Within r2SCAN meta-GGA, Li7Ti5O12 (space group C2/m, #12) is found to have a mass per unit volume of 3.71 g cm⁻³, an energy relative to competing phases of 12 meV/atom, an E_coh of 5.72 eV atom⁻¹ and a DOS at EF of 0.13 per eV per atom.
CuAlSeS (space group I2_12_12_1, #24) was studied in r2SCAN meta-GGA, where its mass per unit volume equals 4.20 g cm⁻³, its energy relative to competing phases equals 9 meV/atom and its E_coh equals 4.10 eV atom⁻¹.
Within r²SCAN+rVV10, IrGe4 (space group P3_121, #152) is found to have a mass per unit volume of 9.25 g cm⁻³, an energy relative to competing phases of 25 meV/atom, an E_coh of 4.91 eV atom⁻¹ and a DOS at EF of 0.24 per eV per atom.
Mg3SbN (space group Pm-3m) was studied in r2SCAN meta-GGA, where its mass per unit volume equals 4.23 g cm⁻³, its energy relative to competing phases equals -37 meV/atom and its E_coh equals 3.25 eV atom⁻¹.